GGA-PBEsol gives WSi (P213, No. 198) a smallest principal value of the phonon-limited resistivity tensor at 300 K of 65.27 μΩ cm, a ρ_max/ρ_min over crystal directions of 1.00 and a line resistivity at 8 nm linewidth and 300 K (square cross-section) of 75.1 μΩ cm.

GGA-PBEsol gives ScH (P-3m1) a smallest principal value of the phonon-limited resistivity tensor at 300 K of 22.02 μΩ cm, a ρ_max/ρ_min over crystal directions of 3.87, a phonon-limited electrical resistivity at 77 K from the Ziman formula of 4.19 μΩ cm, a temperature coefficient of the phonon-limited resistivity at 300 K of 0.39 % per K, an electron momentum relaxation time at 300 K (Drude model) of 16.7 fs and an unscreened plasma energy ħω_p calculated with the PBEsol functional of 3.17 eV.

GGA-PBEsol gives ScO (Fm-3m) a smallest principal value of the phonon-limited resistivity tensor at 300 K of 23.40 μΩ cm, a ρ_max/ρ_min over crystal directions of 1.00, a phonon-limited electrical resistivity at 77 K from the Ziman formula of 2.77 μΩ cm, a temperature coefficient of the phonon-limited resistivity at 300 K of 0.39 % per K, an electron momentum relaxation time at 300 K (Drude model) of 3.4 fs and an unscreened plasma energy ħω_p calculated with the PBEsol functional of 7.86 eV.

GGA-PBEsol gives SrZnGe (P63/mmc, No. 194) a smallest principal value of the phonon-limited resistivity tensor at 300 K of 71.21 μΩ cm, a ρ_max/ρ_min over crystal directions of 3.89, a phonon-limited electrical resistivity at 77 K from the Ziman formula of 18.17 μΩ cm, a temperature coefficient of the phonon-limited resistivity at 300 K of 0.35 % per K, an electron momentum relaxation time at 300 K (Drude model) of 17.2 fs and an unscreened plasma energy ħω_p calculated with the PBEsol functional of 1.74 eV.

r²SCAN gives LiPtBi2 (P-3m1, No. 164) a smallest principal value of the phonon-limited resistivity tensor at 300 K of 13.34 μΩ cm.

GGA-PBEsol predicts that Sc2BC2 (I4/mmm, No. 139) has a smallest principal value of the phonon-limited resistivity tensor at 300 K of 10.92 μΩ cm, a ρ_max/ρ_min over crystal directions of 2.38, a phonon-limited electrical resistivity at 77 K from the Ziman formula of 0.83 μΩ cm, a temperature coefficient of the phonon-limited resistivity at 300 K of 0.49 % per K, an electron momentum relaxation time at 300 K (Drude model) of 17.2 fs and an unscreened plasma energy ħω_p calculated with the PBEsol functional of 4.00 eV.

GGA-PBEsol gives rock-salt thorium monoarsenide a smallest principal value of the phonon-limited resistivity tensor at 300 K of 14.18 μΩ cm, a ρ_max/ρ_min over crystal directions of 1.00, a phonon-limited electrical resistivity at 77 K from the Ziman formula of 2.60 μΩ cm, a temperature coefficient of the phonon-limited resistivity at 300 K of 0.35 % per K, an electron momentum relaxation time at 300 K (Drude model) of 12.3 fs and an unscreened plasma energy ħω_p calculated with the PBEsol functional of 5.29 eV.

GGA-PBEsol gives BaPd3Zn2 (P6/mmm, No. 191) a smallest principal value of the phonon-limited resistivity tensor at 300 K of 4.64 μΩ cm, a ρ_max/ρ_min over crystal directions of 4.04, a phonon-limited electrical resistivity at 77 K from the Ziman formula of 1.79 μΩ cm, a temperature coefficient of the phonon-limited resistivity at 300 K of 0.349 % per K, an electron momentum relaxation time at 300 K (Drude model) of 22.1 fs and an unscreened plasma energy ħω_p calculated with the PBEsol functional of 4.88 eV.

GGA-PBEsol gives ZrIn3 (I4/mmm, No. 139) a smallest principal value of the phonon-limited resistivity tensor at 300 K of 13.58 μΩ cm, a ρ_max/ρ_min over crystal directions of 1.07, a phonon-limited electrical resistivity at 77 K from the Ziman formula of 2.53 μΩ cm, a temperature coefficient of the phonon-limited resistivity at 300 K of 0.35 % per K, an electron momentum relaxation time at 300 K (Drude model) of 18.5 fs and an unscreened plasma energy ħω_p calculated with the PBEsol functional of 4.36 eV.

GGA-PBEsol gives Sc2PI2 (P-3m1, No. 164) a smallest principal value of the phonon-limited resistivity tensor at 300 K of 18.36 μΩ cm, a ρ_max/ρ_min over crystal directions of 30.48, a phonon-limited electrical resistivity at 77 K from the Ziman formula of 3.25 μΩ cm, a temperature coefficient of the phonon-limited resistivity at 300 K of 0.38 % per K, an electron momentum relaxation time at 300 K (Drude model) of 19.7 fs and an unscreened plasma energy ħω_p calculated with the PBEsol functional of 3.03 eV.

GGA-PBEsol gives ditantalum silicide (I4/mcm, No. 140) a smallest principal value of the phonon-limited resistivity tensor at 300 K of 27.66 μΩ cm, a ρ_max/ρ_min over crystal directions of 1.64, a phonon-limited electrical resistivity at 77 K from the Ziman formula of 6.38 μΩ cm, a temperature coefficient of the phonon-limited resistivity at 300 K of 0.36 % per K, an electron momentum relaxation time at 300 K (Drude model) of 11.2 fs and an unscreened plasma energy ħω_p calculated with the PBEsol functional of 3.42 eV.

GGA-PBEsol predicts that ScCo2Si2 (I4/mmm) has a smallest principal value of the phonon-limited resistivity tensor at 300 K of 10.57 μΩ cm, a ρ_max/ρ_min over crystal directions of 2.14 and a line resistivity at 8 nm linewidth and 300 K (square cross-section) of 20.2 μΩ cm.

GGA-PBEsol gives Ti4C3N (Pm-3m, No. 221) a smallest principal value of the phonon-limited resistivity tensor at 300 K of 14.57 μΩ cm, a ρ_max/ρ_min over crystal directions of 1.00, a phonon-limited electrical resistivity at 77 K from the Ziman formula of 0.61 μΩ cm, a temperature coefficient of the phonon-limited resistivity at 300 K of 0.53 % per K, an electron momentum relaxation time at 300 K (Drude model) of 15.0 fs and an unscreened plasma energy ħω_p calculated with the PBEsol functional of 4.73 eV.

GGA-PBEsol gives Pt2ZnAl2Si (P-4m2) a smallest principal value of the phonon-limited resistivity tensor at 300 K of 12.80 μΩ cm, a ρ_max/ρ_min over crystal directions of 1.43, a phonon-limited electrical resistivity at 77 K from the Ziman formula of 2.48 μΩ cm, a temperature coefficient of the phonon-limited resistivity at 300 K of 0.36 % per K, an electron momentum relaxation time at 300 K (Drude model) of 7.8 fs and an unscreened plasma energy ħω_p calculated with the PBEsol functional of 6.64 eV.

r²SCAN gives Y2PI2 (P-3m1, No. 164) a smallest principal value of the phonon-limited resistivity tensor at 300 K of 24.77 μΩ cm, a ρ_max/ρ_min over crystal directions of 52.89, a phonon-limited resistivity at 77 K from the Ziman formula (r2SCAN) of 5.80 μΩ cm, a r2SCAN relative temperature coefficient of the electron-phonon resistivity, d(ln ρ)/dT, at 300 K of 0.37 % per K, a Drude momentum relaxation time at T = 300 K calculated with r²SCAN of 14.5 fs and a ħω_p (r²SCAN) of 3.03 eV.

GGA-PBEsol predicts that YSn (Cmcm) has a smallest principal value of the phonon-limited resistivity tensor at 300 K of 14.53 μΩ cm, a ρ_max/ρ_min over crystal directions of 4.92, a phonon-limited electrical resistivity at 77 K from the Ziman formula of 5.05 μΩ cm, a temperature coefficient of the phonon-limited resistivity at 300 K of 0.35 % per K, an electron momentum relaxation time at 300 K (Drude model) of 13.7 fs and an unscreened plasma energy ħω_p calculated with the PBEsol functional of 3.58 eV.